crystal & system & method & remark & stable charge with the Fermi level at the VBM of amorphous Al2O3 [e] & stable charge with the Fermi level at the CBM of amorphous Al2O3 [e] \\
\hline
missing O atom near the interface of amorphous Al₂O₃ with amorphous SiO₂ & 4.5 Å into the amorphous SiO2 from interface 2, at a site bonded to 2 Si & HSE06 & one site in one model; shallow levels aren't counted & 2 & 0.00 \\